Calculated properties

Pt4Al3Ge (Pm, #6) by PBEsol → mean distance from Ge to its 6 nearest neighbours 2.567 Å, mean distance from Al to its 6 nearest neighbours 2.559 Å
Zn2Ge3O8 (C2/m, #12) by r²SCAN → mean distance from Ge to its 6 nearest neighbours 1.903 Å
Mg2Hf3GeO10 (Cm, #8) by r²SCAN → mean distance from Ge to its 6 nearest neighbours 1.951 Å, mean distance from Hf to its 6 nearest neighbours 2.084 Å
TiGe3O8 (C222, #21) by r²SCAN → mean distance from Ge to its 6 nearest neighbours 1.895 Å
Ti3GeTe8 (P2, #3) by r²SCAN → mean distance from Ge to its 6 nearest neighbours 2.899 Å, mean distance from Ti to its 6 nearest neighbours 2.760 Å
Mg2Ge3O8 (C2/m, #12) by r²SCAN → mean distance from Ge to its 6 nearest neighbours 1.903 Å
Ni4Ga4SiGe (C2/m, #12) by r²SCAN → mean distance from Ge to its 6 nearest neighbours 2.421 Å, mean distance from Si to its 6 nearest neighbours 2.362 Å